DFT results

## amorphous InGaZnO4 of low density (4.75 g/cm³), In atom (bonded to 5 O; 2.63 Å from the defect) at interstitial H (charge +1; as a hydroxyl; nearest metals In at 2.6 Å, In at 2.7 Å, Zn at 3.0 Å, Zn at 3.6 Å and Zn at 3.8 Å)
HSE06 on r²SCAN geometries results
remark: such values missed their lab check, which had only other elements; a learned potential made the glass
quadrupole coupling C_Q of ¹¹⁵In: 339 MHz